r2SCAN+D3(BJ)-ATM gives ordered Cs0.5K0.5NbO3 (R3m) a static dielectric constant of 17.7.
As measured, unstrained ZnTiO3 (R-3) has a static permittivity of 19 (microwave dielectric resonator). PBEsol predicts that ilmenite-type ZnTiO3 (R-3) (+1.2% biaxial strain in the (0001) plane) has a static dielectric constant of 28.2.
r2SCAN gives Ca5P8 (C2/m) a static dielectric constant of 15.7.
r2SCAN predicts that AuNa4Br2Cl (P2/m) has a static dielectric constant of 6.9.
PBEsol gives SbNO (Cc) (+1% biaxial strain in the (001) plane) a static dielectric constant of 8.0.
PBEsol predicts that MgRaPH (P3m1) (+0.5% biaxial strain in the (0001) plane) has a static dielectric constant of 15.2.
r2SCAN gives ordered CuAlS1.5Te0.5 (C2) (+2.25% biaxial strain in the (100) plane) a static dielectric constant of 8.9.
PBEsol gives Li2GeSeTe (P21/m) (remark: doubtful) a static dielectric constant of 15.9.
PBEsol predicts that ordered YIn0.5Al0.5N2 (P3m1) (remark: doubtful) has a static dielectric constant of 13.5.
r2SCAN gives zirconium orthogermanate (ZrGeO4) (Cmmm) (-3% biaxial strain in the (001) plane) a static dielectric constant of 23.1.
PBEsol predicts that scandium orthoarsenate (ScAsO4) (Cmmm) (remark: doubtful) has a static dielectric constant of 19.0.
Experiment gives unstrained MgTe (β, wurtzite, P63mc) a static permittivity of 6.1. PBEsol predicts that NiAs-type magnesium telluride (+1.5% biaxial strain in the (11-20) plane) has a static dielectric constant of 20.5.
PBEsol gives TlLi2AsO4 (I-42m) a static dielectric constant of 12.6.
r2SCAN+D3(BJ)-ATM predicts that SnCdK2S4 (I-4) has a static dielectric constant of 10.7.
r2SCAN predicts that Mg4AsPN6 (Cm) has a static dielectric constant of 8.8.
PBEsol predicts that Mg2SnK2Te4 (C2/m) has a static dielectric constant of 25.1.
r2SCAN gives InAuSSe (I212121) (remark: doubtful: this method may have relaxed the cell to another structure than the given one) a static dielectric constant of 12.5.
PBEsol predicts that BaHN (I4mm) has a static dielectric constant of 19.8.
r2SCAN+D4 gives Ba2SeS2 (Cmc21) a static dielectric constant of 17.5.
r2SCAN gives CdMg2Se3 (Cmc21) a static dielectric constant of 7.6.
PBEsol gives Mg4Cd2TeSe5 (P1) (-1% uniaxial strain along [001]) a static dielectric constant of 8.4.
PBEsol gives SnMgBr6 (R-3) (remark: doubtful) a static dielectric constant of 12.1.
In experiments on unstrained Nb2O5 (amorphous), the static permittivity is 40. r2SCAN gives Nb2O5 (C2/m) (+1.6% uniaxial strain along [100]) a static dielectric constant of 38.4.
r2SCAN gives PdP2O6 (Pmna) a static dielectric constant of 4.8.